gas-phase dissociative ionization e⁻ + Si(NMe2)3(OH) → Si(NMe2)3 + OH⁺ + 2 e⁻
functional: B2GP-PLYP-D3(BJ)//ωB97X-D3(BJ)
remark: not checked against measurements
thermochemical threshold energy at 0 K: 18.61 eV

dissociative attachment process e + OsF4 → F + OsF3⁻ in the gas phase
functional: B2GP-PLYP-D3(BJ)//ωB97X-D3(BJ)
remark: not checked against measurements; a ground state's spin is unsure
thermochemical threshold energy at 0 K: 1.62 eV

the gas-phase dissociative ionization e⁻ + CH2Cl2 → CH2Cl + Cl⁺ + 2 e⁻
functional: r2SCAN-D4//ωB97X-D3(BJ)
thermochemical threshold energy at 0 K: 16.21 eV

gas-phase ion-pair formation e⁻ + SiF4(NHMe2) → SiF3(NHMe2)⁺ + F⁻ + e⁻
functional: B2GP-PLYP-D3(BJ)//ωB97X-D3(BJ)
remark: not checked against measurements
thermochemical threshold energy at 0 K: 8.38 eV

gas-phase dissociative ionization e⁻ + GaF3(NCMe) → GaF3⁺ + MeCN + 2 e⁻, NCMe: acetonitrile
functional: PBE0-D3(BJ)//ωB97X-D3(BJ)
remark: not checked against measurements
thermochemical threshold energy at 0 K: 14.82 eV

gas-phase dissociative electron attachment e⁻ + PhNO2 → Ph⁻ + NO2, parent molecule: nitrobenzene
functional: ωB97M-V//ωB97X-D3(BJ)
remark: not checked against measurements
thermochemical threshold energy at 0 K: 2.04 eV

dissociative electron attachment to gas-phase (CF3)2C=CH2 forming (CF3)2CCH⁻ + H, parent molecule: hexafluoroisobutene
functional: ωB97M-V//ωB97X-D3(BJ)
remark: not checked against measurements
thermochemical threshold energy at 0 K: 2.44 eV

the gas-phase ion-pair formation e⁻ + AlMe2(SH) → AlMe2⁺ + SH⁻ + e⁻
functional: B2GP-PLYP-D3(BJ)//ωB97X-D3(BJ)
remark: not checked against measurements
thermochemical threshold energy at 0 K: 8.08 eV

reaction Mg(OH)(g) + e⁻ → Mg⁺(g) + OH(g) + 2e⁻
functional: ωB97M-V//ωB97X-D3(BJ)
remark: not checked against measurements
thermochemical threshold energy at 0 K: 10.54 eV

gas-phase dissociative electron attachment e⁻ + BH(OiPr) → BH⁻ + OiPr
functional: r2SCAN-D4//ωB97X-D3(BJ)
remark: not checked against measurements
thermochemical threshold energy at 0 K: 4.95 eV

gas-phase dissociative ionization e⁻ + PMe → P⁺ + CH3 + 2 e⁻
functional: CCSD(T)//ωB97X-D3(BJ)
remark: not checked against measurements
thermochemical threshold energy at 0 K: 13.10 eV

reaction Rh(SiH3)(CO)2(g) + e⁻ → Rh(SiH3)(CO)(g) + CO⁺(g) + 2e⁻
functional: r2SCAN-D4//ωB97X-D3(BJ)
remark: not checked against measurements
thermochemical threshold energy at 0 K: 15.55 eV

Mg(NH2) + H⁻ channel of DEA to gaseous MgH(NH2)
functional: PBE0-D3(BJ)//ωB97X-D3(BJ)
remark: not checked against measurements
thermochemical threshold energy at 0 K: 2.22 eV

gas-phase electron-impact dissociative ionization e + RuOBr3 → RuOBr2⁺ + Br + 2e
functional: B2GP-PLYP-D3(BJ)//ωB97X-D3(BJ)
remark: not checked against measurements; spin-contaminated
thermochemical threshold energy at 0 K: 11.42 eV

gas-phase dissociative electron attachment e⁻ + HiPr-fmd → CH3CHNCHNHCH(CH3)2⁻ + CH3, parent molecule: N,N'-diisopropylformamidine
functional: r2SCAN-D4//ωB97X-D3(BJ)
remark: not checked against measurements
thermochemical threshold energy at 0 K: 2.94 eV

gas-phase dissociative ionization e⁻ + SiMe3(nPr) → SiMe2(nPr) + CH3⁺ + 2 e⁻
functional: ωB97M-V//ωB97X-D3(BJ)
remark: not checked against measurements
thermochemical threshold energy at 0 K: 13.78 eV

reaction Fe(C2H4)(CO)3(g) + e⁻ → Fe(C2H4)(CO)2(g) + CO⁺(g) + 2e⁻
functional: B2GP-PLYP-D3(BJ)//ωB97X-D3(BJ)
remark: not checked against measurements; a ground state's spin is unsure; spin-contaminated
thermochemical threshold energy at 0 K: 15.56 eV

gas-phase ion-pair formation e⁻ + PH(iPr) → P(iPr)⁺ (rearranged) + H⁻ + e⁻
functional: PBE0-D3(BJ)//ωB97X-D3(BJ)
remark: not checked against measurements
thermochemical threshold energy at 0 K: 10.43 eV

the gas-phase dissociative ionization e⁻ + dmp → (CH3)2NCH2CH2CH + H⁺ + 2 e⁻, parent molecule: 3-dimethylaminopropyl radical
functional: CCSD(T)//ωB97X-D3(BJ)
remark: not checked against measurements; a ground state's spin is unsure
thermochemical threshold energy at 0 K: 18.20 eV

electron-induced loss of a singly charged hydrogen cation from gas-phase BHI leaving neutral BI and 2 free electrons
functional: r2SCAN-D4//ωB97X-D3(BJ)
remark: not checked against measurements
thermochemical threshold energy at 0 K: 16.79 eV

electron-impact cracking of PCl2(SH) gas to PCl2⁺ + SH + 2e⁻
functional: ωB97M-V//ωB97X-D3(BJ)
remark: not checked against measurements
thermochemical threshold energy at 0 K: 11.16 eV

gas-phase dissociative electron attachment e⁻ + LaCl3(OMe2) → LaCl2(OMe2) + Cl⁻
functional: r2SCAN-D4//ωB97X-D3(BJ)
remark: not checked against measurements
thermochemical threshold energy at 0 K: 1.93 eV

the gas-phase dissociative electron attachment e⁻ + Ir(EtCp) → Ir + EtCp⁻
functional: ωB97M-V//ωB97X-D3(BJ)
remark: not checked against measurements; includes a large, rough spin-orbit shift
thermochemical threshold energy at 0 K: 1.24 eV

reaction SnCl2(OH)(g) + e⁻ → SnCl2(g) + OH⁺(g) + 2e⁻
functional: PBE0-D3(BJ)//ωB97X-D3(BJ)
remark: not checked against measurements
thermochemical threshold energy at 0 K: 14.78 eV

electron-impact cracking of AsH(CF3) gas to AsH⁺ + CF3 + 2e⁻
functional: CCSD(T)//ωB97X-D3(BJ)
remark: not checked against measurements
thermochemical threshold energy at 0 K: 12.01 eV

gas-phase dissociative ionization e⁻ + SiCpCl → SiCl + Cp⁺ + 2 e⁻
functional: CCSD(T)//ωB97X-D3(BJ)
remark: not checked against measurements
thermochemical threshold energy at 0 K: 11.55 eV

the gas-phase dissociative electron attachment e⁻ + PbOF → PbO + F⁻
functional: CCSD(T)//ωB97X-D3(BJ)
remark: not checked against measurements
thermochemical threshold energy at 0 K: -0.76 eV

gas-phase ion-pair formation e⁻ + GaH2(OtBu) → GaH2⁻ + OtBu⁺ (rearranged) + e⁻
functional: PBE0-D3(BJ)//ωB97X-D3(BJ)
remark: not checked against measurements
thermochemical threshold energy at 0 K: 8.67 eV

the gas-phase ion-pair formation e⁻ + AuMe3 → AuMe2⁻ + CH3⁺ + e⁻
functional: ωB97M-V//ωB97X-D3(BJ)
remark: not checked against measurements
thermochemical threshold energy at 0 K: 8.76 eV

the gas-phase dissociative ionization e⁻ + ZrCl3I → ZrCl2I⁺ + Cl + 2 e⁻
functional: r2SCAN-D4//ωB97X-D3(BJ)
remark: not checked against measurements
thermochemical threshold energy at 0 K: 12.54 eV

gas-phase dissociative electron attachment e⁻ + NiF(dmamp) → Ni(dmamp) + F⁻, dmamp: 1-dimethylamino-2-methyl-2-propoxo
functional: r2SCAN-D4//ωB97X-D3(BJ)
remark: not checked against measurements
thermochemical threshold energy at 0 K: 2.23 eV

dissociative attachment process e + HNC → C + NH⁻ in the gas phase, parent molecule: hydrogen isocyanide
functional: B2GP-PLYP-D3(BJ)//ωB97X-D3(BJ)
remark: not checked against measurements
thermochemical threshold energy at 0 K: 8.72 eV